At the r2SCAN+rVV10 level, Zr2N2Po in Pnma shows a K0 of 106 GPa.
At the r2SCAN+rVV10 level, NiTh2La in No. 62 shows a K0 of 52 GPa.
According to DFT (r2SCAN), Ti5BSb3 in No. 193 has a K0 of 126 GPa.
According to DFT (r2SCAN), Cd2Ca2SrAs2Se2 in No. 166 has a K0 of 52 GPa.